Computed values

V3Mn2Ru (P4/mmm), (001) surface by r²SCAN => electron work function 3.71 eV
monoclinic Ge₅Se₆ (C2/m, no. 12), (101̄) slab by r²SCAN => electron work function 5.01 eV
PmAu5 (F-43m), (110) surface by r²SCAN => electron work function 4.50 eV
monoclinic Bi₄K₄Cs (C2/m, no. 12), (001) slab by r2SCAN+rVV10 => electron work function 2.00 eV
trigonal Hf₂O (P3̄1m, no. 162), (112̄1) slab by r2SCAN+rVV10 => electron work function 3.74 eV
cubic AlHo₃N (Pm3̄m, no. 221), (110) slab by r²SCAN => electron work function 2.69 eV
orthorhombic OsPa (Cmcm, no. 63), (111) slab by r²SCAN => electron work function 3.71 eV
B2 RuZr, (110) slab by r²SCAN => electron work function 4.19 eV
trigonal Ti₆O₂N (P3̄1m, no. 162), (101̄0) slab by r²SCAN => electron work function 3.22 eV
tetragonal Ni₂TbGe₂ (I4/mmm, no. 139), (103) slab, ISPIN = 1 by r²SCAN => electron work function 4.22 eV
SrNiO3 (Pm-3m), (110) surface by r²SCAN => electron work function 6.14 eV
orthorhombic CuNi₂Y₂ (Immm, no. 71), (001) slab, ISPIN = 1 by PBEsol => electron work function 2.77 eV